Calculated properties

- B2 C1 La1 Pt2 (space group I4/mmm): r2SCAN meta-GGA La 5d partial density of states at the Fermi level per eV per La atom 0.54, La 4f partial density of states at the Fermi level per eV per La atom 0.087, Pt 5d partial density of states at the Fermi level per eV per Pt atom 0.26, B 2p partial density of states at the Fermi level per eV per B atom 0.20, C 2p partial density of states at the Fermi level per eV per C atom 0.13
- C1 Fe2 Ge2 Sc2 (space group C2/m): r2SCAN meta-GGA second-order elastic constant C$_{11}$ 225 GPa, second-order elastic constant C$_{12}$ 96.5 GPa, second-order elastic constant C$_{13}$ 49.5 GPa, second-order elastic constant C$_{22}$ 175 GPa, second-order elastic constant C$_{23}$ 106 GPa, second-order elastic constant C$_{33}$ 200 GPa
- F6 U1 V1 (space group Fm-3m): r2SCAN+U U-site μ$_{spin}$ magnitude (incl. SOC) 1.62 μB, V-site μ$_{spin}$ magnitude (incl. SOC) 2.24 μB, net spin magnetic moment including spin–orbit interaction 4.90 μB per formula unit
- Cr1 O4 Pa1 (space group Pbcn): r2SCAN+U maximum sphere-projected spin moment 2.39 μB, stabilization energy of the best altermagnetic state over the best competing magnetic state -1.8 meV per magnetic atom
- Co2Ni (space group I41/amd): HSE06 hybrid DFT computed bandgap 0.0 eV
- Dy1 O8 Rb1 S2 (space group Pnna): r2SCAN shifted to the HSE06 gap (remark: 4f levels left out) absorption threshold for vertical transitions at α = 1 μm⁻¹ 7.93 eV, computed E$_{onset}$ − E$_g$ 0.15 eV, absorption threshold for vertical transitions at α = 10 μm⁻¹ 8.26 eV, optical absorption coefficient for vertical transitions at a wavelength of 589 nm 0.00 per μm, ideal solar cell efficiency for a 0.5 μm thick absorber with direct absorption only 0.0 %
- chursinite (Hg$_3$AsO$_4$): r2SCAN + SOC valence-band spin-splitting energy 0.00 meV, spin-splitting coefficient α$_{VB}$ 0.00 eV Å, spin splitting Δ$_{CB}$ 0.00 meV, coefficient α of the linear-in-k spin splitting in the conduction band 0.00 eV Å
- Bi1 Ce2 S6 Tl3 (space group C2/m): r2SCAN+rVV10 volume 28 Å^3/atom